Calculated properties

According to RPBE-D3//r2SCAN+rVV10, XeF2 on fluorinated anatase-phase TiO2(101) with terminal and bridging F densities of 5.2 and 5.2 nm⁻² (associative (non-dissociative) adsorption at 0.86 nm⁻²) (remark: not checked against measurements) has a binding energy to the surface (negative if bound) of -0.22 eV.

According to r2SCAN on r2SCAN+rVV10 geometries, a surface Ti atom (bonded to 5 N, and to Cl of the adsorbate; 0.1 Å below the adsorbate-free surface's top heavy atom; one of 3 alike) beside intact adsorbed SiMeCl3 on clean TiN(100) (surface coverage 0.86 nm⁻²) (remark: at best metastable, as a reacted form is lower) has a Q_Bader of Ti (ground state) of 1.83 e and an atoms-in-molecules (AIM) charge on Ti with the core vacancy present and its charge counted of 1.45 e.

According to PBEsol, nickel (#225) (tensile axis ∥ [111], all other σij = 0) (remark: past the first instability in PBEsol) has a transverse strain ε⊥ orthogonal to [1-10] and the load under an applied tensile strain of 15% of -2.2 %, a transverse strain ε⊥ orthogonal to [1-10] and the load under an applied tensile strain of 17.5% of -2.4 %, a transverse strain ε⊥ orthogonal to [1-10] and the load under an applied tensile strain of 20% of -2.7 %, a transverse strain ε⊥ orthogonal to [1-10] and the load under an applied tensile strain of 22.5% of -2.8 %, a transverse strain ε⊥ orthogonal to [1-10] and the load under an applied tensile strain of 25% of -3.0 % and a transverse strain ε⊥ orthogonal to [1-10] and the load under an applied tensile strain of 27.5% of -3.2 %.

At the HSE06 ΔSCF on r2SCAN geometries level, the Y_Al-Ge_Al complex in aluminum nitride (charge +1, atom: Ge with 4 N at 1.84 to 1.89 Å, part of the defect) (remark: such values missed their lab check) shows a Ge 2p core-level binding energy shift relative to substitutional Ge on the Al site in charge state +1 of -0.09 eV.

According to r²SCAN, interstitially incorporated Nb in amorphous MoN (inserted into the largest voids, then relaxed, average over sites) (remark: not checked against measurements; a learned potential made the glass) has a solution energy referenced to bulk Nb of -0.82 eV.

At the BEEF-vdW on rescaled rev-vdW-DF2 geometries level, a single Rh impurity on a lattice site in the uppermost plane of the stepped (211) surface of Ir (remark: the same calculation in rev-vdW-DF2 missed its lab check on pure metals) shows a formation energy of substitutional Rh on the Ir site (referenced to the elemental solids) of -0.37 eV and a segregation energy relative to the equivalent site 4.6 Å below the surface (negative if this site is favored) of -0.31 eV.

At the r2SCAN-D4/SMD//B3LYP-D4 level, the aqueous cleavage of the Si-H bond of SiH-H on an edge of a ten-atom cage cut from silicon and capped with H, as on a (100) face (a cluster model of silicon) by HF2⁻ with NH4⁺ (extra explicit H2O: 3, etchant: 1 mol/L, preassociated, mechanism: associative) (remark: this method missed its lab check) shows a free energy of activation ΔG_act (25 °C, max. rise from reactants or any prior minimum) of 77.3 kJ/mol and a log10 of the pseudo-first-order Eyring rate constant per bond in s⁻¹ at 25 °C and 1 mol/L preassociated etchant of -0.8.

According to LC-ωPBE-D3(BJ)/SMD//B3LYP-D4, the aqueous cleavage of the Si-O bond of Si(OH)3-OB(OH)2 (a cluster model of borosilicate glass) by HF with H3PO4 (extra explicit H2O: 3, etchant: 1 mol/L, preassociated, mechanism: associative) (remark: this method missed its lab check; in ωB97M-V/SMD it lies below a neighboring minimum, so is no barrier from that side) has a G(TS3, H transfer) − G(isolated reactants) at 25 °C of 15.2 kJ/mol and a TS4 Gibbs energy ΔG referenced to the separate reactants at 25 °C (Si–O bond rupture) of 24.7 kJ/mol.

According to PBEsol on r2SCAN geometries, Be diffusion via vacancies in aluminum (#225) (Al-site substitutional–vacancy pair, vacancy also on the Al site) (remark: not checked against measurements) has an activation energy for migration in three dimensions of 0.52 eV, a highest transition-state energy among the impurity hops, referenced to the ground-state impurity–vacancy complex of 0.52 eV and a solute–vacancy binding energy (positive = attractive) of -0.02 eV.

According to HSE06, S on O's site next to a vacancy of O in β-Ga2O3 (C2/m) (on the O site with 3 Ga neighbours at a mean 1.91 Å and the O site with 3 Ga neighbours at a mean 1.91 Å, net spin 1 μB at charge +1 and 0 μB at charge 0, in a metastable form at charge 0) (remark: one charge is never the lowest (negative U); the host also self-traps holes; such values missed their lab check) has a full width at half maximum of the emission band at 0 K for hole capture at charge 0 of 0.50 eV.

According to TASK, an O vacancy near the interface of amorphous La2O3 on amorphous SiO2 (0.1 Å into the amorphous SiO2 from interface 2, at a site bonded to 2 La + 1 Si) (remark: one site in one model; a nearby site is lower; a lower state of another sort isn't counted; includes a wider rearrangement of the stack; not converged with the cell's size; the same calculation in HSE06 missed its lab check) has a +2/0 trap level above the valence band edge of amorphous La2O3 of 2.73 eV.

According to HISS, interstitial F next to interstitial H in wurtzite GaN (P63mc) (net spin 1 μB at charge +1 and 0 μB at charge 0, in a metastable form at charge 0) (remark: the same atoms are lower as another defect; the carrier changes its orbital on the way; such barriers missed their lab check, and real ones can be far lower) has an Eb,n (classical, CC diagram, q = +1 before capture) of 0.86 eV.